Simulation summary

r2SCAN+rVV10 predicts that cesium platinide [P6₃/mmc] has a ρ of 7.08 g/cm³ and a cohesive energy of 2.65 eV per atom.
r2SCAN predicts that Li2YZr2N4 [R-3m] has a ρ of 5.49 g/cm³, a decomposition energy ΔEd (compound minus competing phases) of 9 meV/atom, a cohesive energy of 5.80 eV per atom and a Fermi-level density of states of 0.11 per eV per atom.
r2SCAN gives Li5BN4 [P4/mmm] a ρ of 1.61 g/cm³, a decomposition energy ΔEd (compound minus competing phases) of 115 meV/atom and a cohesive energy of 3.94 eV per atom.
r2SCAN+U predicts that tetragonal LaVO4 [I41/amd] has a ρ of 4.62 g/cm³ and a decomposition energy ΔEd (compound minus competing phases) of -170 meV/atom.
PBEsol predicts that Tb₂MgNi₆Al₇Si₂ [Cmmm] has a ρ of 5.88 g/cm³ and a Fermi-level density of states of 0.37 per eV per atom.
r2SCAN predicts that La₂Sn₂O₅S₂ [I4/mmm] has a ρ of 5.64 g/cm³, a decomposition energy ΔEd (compound minus competing phases) of 101 meV/atom and a cohesive energy of 5.47 eV per atom.
r2SCAN predicts that Co₂Pt₃O₈ [P4₃32] has a ρ of 9.10 g/cm³, a decomposition energy ΔEd (compound minus competing phases) of 155 meV/atom and a cohesive energy of 4.53 eV per atom.
optB86b-vdW gives AgBiO₂ [Aem2] a ρ of 8.74 g/cm³ and a decomposition energy ΔEd (compound minus competing phases) of 41 meV/atom.
r2SCAN+rVV10 predicts that TlAlTe₂ [I4/mcm] has a ρ of 6.52 g/cm³, a decomposition energy ΔEd (compound minus competing phases) of -93 meV/atom and a cohesive energy of 3.33 eV per atom.
r2SCAN gives Ba₄MgGe₂N₆ [Fddd] a ρ of 5.54 g/cm³, a decomposition energy ΔEd (compound minus competing phases) of -2 meV/atom and a cohesive energy of 4.32 eV per atom.
r2SCAN+rVV10 predicts that GaAl₂Si₂As₃ [R3m] has a ρ of 3.82 g/cm³, a decomposition energy ΔEd (compound minus competing phases) of 39 meV/atom and a cohesive energy of 4.04 eV per atom.
r2SCAN gives MnVO₃ [Cc] a ρ of 5.07 g/cm³, a decomposition energy ΔEd (compound minus competing phases) of 46 meV/atom and a cohesive energy of 5.64 eV per atom.
r2SCAN predicts that HgBe₅I₁₂ [I222] has a ρ of 4.11 g/cm³, a decomposition energy ΔEd (compound minus competing phases) of 19 meV/atom and a cohesive energy of 2.52 eV per atom.
r2SCAN gives PaGe [C2/m] (no spin) a ρ of 11.03 g/cm³, a cohesive energy of 5.58 eV per atom and a Fermi-level density of states of 1.776 per eV per atom.
r2SCAN+rVV10 gives InAsSe [Pnma] a ρ of 5.56 g/cm³, a decomposition energy ΔEd (compound minus competing phases) of 41 meV/atom and a cohesive energy of 3.22 eV per atom.
r2SCAN gives Ti₃C₂S [P6₃/mmc] a ρ of 4.73 g/cm³, a decomposition energy ΔEd (compound minus competing phases) of -1 meV/atom, a cohesive energy of 6.64 eV per atom and a Fermi-level density of states of 0.22 per eV per atom.
r2SCAN gives Si3P3H [Pnma] a ρ of 2.00 g/cm³, a decomposition energy ΔEd (compound minus competing phases) of 35 meV/atom and a cohesive energy of 3.91 eV per atom.
r2SCAN+rVV10 gives ZnCoS₂ [I4̄2d] a ρ of 4.21 g/cm³, a decomposition energy ΔEd (compound minus competing phases) of 17 meV/atom and a cohesive energy of 3.92 eV per atom.
r2SCAN gives pyrite-type MgSe₂ a ρ of 4.48 g/cm³, a decomposition energy ΔEd (compound minus competing phases) of -11 meV/atom and a cohesive energy of 3.25 eV per atom.
r2SCAN predicts that strontium orthosilicate [Pna2₁] has a ρ of 4.53 g/cm³, a decomposition energy ΔEd (compound minus competing phases) of -58 meV/atom and a cohesive energy of 6.08 eV per atom. When Sr2SiO4 (orthorhombic, Pnma) is measured, the density is 4.506 g/cm³.
r2SCAN predicts that Mo₃Al₂Si₄ [C222] has a ρ of 6.03 g/cm³, a decomposition energy ΔEd (compound minus competing phases) of 5 meV/atom, a cohesive energy of 5.18 eV per atom and a Fermi-level density of states of 0.46 per eV per atom.
r2SCAN gives W₂MnB₂ [P4/mbm] a ρ of 13.91 g/cm³, a decomposition energy ΔEd (compound minus competing phases) of -56 meV/atom, a cohesive energy of 6.74 eV per atom and a Fermi-level density of states of 0.32 per eV per atom.
r2SCAN predicts that K₂LiVO₄ [P2₁/c] has a ρ of 2.60 g/cm³, a decomposition energy ΔEd (compound minus competing phases) of 17 meV/atom and a cohesive energy of 4.85 eV per atom.
r2SCAN gives Ti8C3N5 [R-3m] a ρ of 5.23 g/cm³, a decomposition energy ΔEd (compound minus competing phases) of 3 meV/atom, a cohesive energy of 6.88 eV per atom and a Fermi-level density of states of 0.36 per eV per atom.
r2SCAN predicts that Fe₂CoIr [Fm3̄m] has a ρ of 11.86 g/cm³, a decomposition energy ΔEd (compound minus competing phases) of 23 meV/atom, a cohesive energy of 5.48 eV per atom and a Fermi-level density of states of 0.63 per eV per atom.
r2SCAN predicts that rock-salt ZnO [Fm-3m] has a ρ of 6.95 g/cm³ and a decomposition energy ΔEd (compound minus competing phases) of 101 meV/atom. Experimentally, it has a density of 6.91 g/cm³ (rock salt).
r2SCAN gives YFe₃IrAs₁₂ [R3̄] a ρ of 7.73 g/cm³, a decomposition energy ΔEd (compound minus competing phases) of 25 meV/atom and a cohesive energy of 3.89 eV per atom.
r2SCAN predicts that Ti₄Be₅Si₃ [P2] has a ρ of 3.79 g/cm³, a decomposition energy ΔEd (compound minus competing phases) of 30 meV/atom, a cohesive energy of 4.82 eV per atom and a Fermi-level density of states of 0.41 per eV per atom.
r2SCAN predicts that InAlS₂ [I4/mcm] has a ρ of 3.67 g/cm³ and a cohesive energy of 3.91 eV per atom.
rev-vdW-DF2 gives Si₂AsP [R3m] a ρ of 3.09 g/cm³ and a decomposition energy ΔEd (compound minus competing phases) of 25 meV/atom.
r2SCAN+rVV10 predicts that Ag2HfTiO2(AsO4)2 [Pna21] has a ρ of 5.47 g/cm³, a decomposition energy ΔEd (compound minus competing phases) of 43 meV/atom and a cohesive energy of 5.26 eV per atom.
r2SCAN gives Mg₂HgCd [Fm3̄m] a ρ of 7.32 g/cm³, a decomposition energy ΔEd (compound minus competing phases) of 16 meV/atom, a cohesive energy of 1.40 eV per atom and a Fermi-level density of states of 0.30 per eV per atom.